diamond cubic Si [Fd-3m], Pt on Si's site next to interstitial O, charge -1, spin 1/2, about Cs symmetry, nucleus: Pt with 4 Si at 2.29 to 2.34 Å, part of the defect and with the most spin by HSE06 (remark: transition-metal guests' couplings missed their lab check; sensitive to the k-mesh; much of the isotropic part may be the PAW potential's error; rough, as it's sensitive to the k-mesh; the orbital term is left out, and may be large) => platinum-195 hyperfine interaction principal value of least magnitude 116 MHz, middle-magnitude principal ¹⁹⁵Pt HFCC -662 MHz, largest-magnitude principal ¹⁹⁵Pt HFCC -780 MHz, core-polarization part of the isotropic ¹⁹⁵Pt hyperfine coupling -94.7 MHz